r2SCAN gives GaSbO4 (gallium antimonate) (space group I4_1md) (300 K) a phonon frequency below which 50% of the heat is carried of 95 cm-1 and a phonon frequency below which 90% of the heat is carried of 216 cm-1.
r2SCAN+U predicts that NaLaCoWO6 (space group P21) (at 300 K) has a phonon frequency below which 50% of the heat is carried of 51 cm-1 and a phonon frequency below which 90% of the heat is carried of 167 cm-1.
r2SCAN gives CaGeF (space group R-3m) (300 K) a phonon frequency below which 50% of the heat is carried of 63 cm-1 and a phonon frequency below which 90% of the heat is carried of 151 cm-1.
r2SCAN predicts that ZrFeIrAl (space group F-43m) (300 K) has a phonon frequency below which 50% of the heat is carried of 83 cm-1 and a phonon frequency below which 90% of the heat is carried of 230 cm-1.
r2SCAN gives Ag2InGaO4 (space group P-3m1) (600 K) a phonon frequency below which 50% of the heat is carried of 77 cm-1 and a phonon frequency below which 90% of the heat is carried of 207 cm-1.
r2SCAN+rVV10 predicts that ordered Ga0.5Al0.5Te (space group P-6m2) (300 K) has a phonon frequency below which 50% of the heat is carried of 50 cm-1 and a phonon frequency below which 90% of the heat is carried of 83 cm-1.
r2SCAN predicts that GaCrS3 (space group Pnma) (300 K) has a phonon frequency below which 50% of the heat is carried of 53 cm-1 and a phonon frequency below which 90% of the heat is carried of 129 cm-1.
r2SCAN gives Sr3Mg2Cu2P4 (space group P-3m1) (300 K) a phonon frequency below which 50% of the heat is carried of 70 cm-1 and a phonon frequency below which 90% of the heat is carried of 178 cm-1.
r2SCAN gives NbBO4 (space group I41/amd) (at 600 K) a phonon frequency below which 50% of the heat is carried of 117 cm-1 and a phonon frequency below which 90% of the heat is carried of 310 cm-1.
r2SCAN gives xenotime-type lutetium arsenate (300 K) a phonon frequency below which 50% of the heat is carried of 65 cm-1 and a phonon frequency below which 90% of the heat is carried of 156 cm-1.
r2SCAN+U gives angelellite (Fe4O3(AsO4)2) (space group P-1) (300 K) a phonon frequency below which 50% of the heat is carried of 67 cm-1 and a phonon frequency below which 90% of the heat is carried of 170 cm-1.
r2SCAN predicts that Nd3Si2O8Cl (space group Pnma) (at 300 K) has a phonon frequency below which 50% of the heat is carried of 59 cm-1 and a phonon frequency below which 90% of the heat is carried of 147 cm-1.
r2SCAN+rVV10 gives La4N2Se3 (space group C2/c) (300 K) a phonon frequency below which 50% of the heat is carried of 45 cm-1 and a phonon frequency below which 90% of the heat is carried of 138 cm-1.
r2SCAN gives EuCdB5O10 (space group P2_1/c) (600 K) a phonon frequency below which 50% of the heat is carried of 54 cm-1 and a phonon frequency below which 90% of the heat is carried of 553 cm-1.
r2SCAN predicts that Na2BaCuV2O8 (space group C2/c) (at 300 K) has a phonon frequency below which 50% of the heat is carried of 48 cm-1 and a phonon frequency below which 90% of the heat is carried of 180 cm-1.
r2SCAN predicts that BaP3 (space group C2/m) (300 K) has a phonon frequency below which 50% of the heat is carried of 45 cm-1 and a phonon frequency below which 90% of the heat is carried of 96 cm-1.
r2SCAN predicts that RbTlMgF4 (space group I4mm) (300 K) has a phonon frequency below which 50% of the heat is carried of 75 cm-1 and a phonon frequency below which 90% of the heat is carried of 338 cm-1.
r2SCAN gives ScWN3 (space group P2_1/m) (600 K) a phonon frequency below which 50% of the heat is carried of 64 cm-1 and a phonon frequency below which 90% of the heat is carried of 193 cm-1.
r2SCAN+rVV10 predicts that CsTbCdTe3 (space group Cmcm) (300 K) has a phonon frequency below which 50% of the heat is carried of 31 cm-1 and a phonon frequency below which 90% of the heat is carried of 78 cm-1.
r2SCAN gives Ba2Sb2O7 (space group Imma) (300 K) a phonon frequency below which 50% of the heat is carried of 66 cm-1 and a phonon frequency below which 90% of the heat is carried of 257 cm-1.
r2SCAN+U gives Fe2GeO4 (iron orthogermanate) (space group I4_1/a) (300 K) a phonon frequency below which 50% of the heat is carried of 85 cm-1 and a phonon frequency below which 90% of the heat is carried of 204 cm-1.
r2SCAN predicts that NaLi2AsO4 (space group Pmn2_1) (300 K) has a phonon frequency below which 50% of the heat is carried of 66 cm-1 and a phonon frequency below which 90% of the heat is carried of 224 cm-1.
r2SCAN gives hexagonal samarium oxide (space group P-3m1) (600 K) a phonon frequency below which 50% of the heat is carried of 70 cm-1 and a phonon frequency below which 90% of the heat is carried of 361 cm-1.
r2SCAN gives Mg3Al2N4 (space group C2/c) (at 600 K) a phonon frequency below which 50% of the heat is carried of 102 cm-1 and a phonon frequency below which 90% of the heat is carried of 354 cm-1.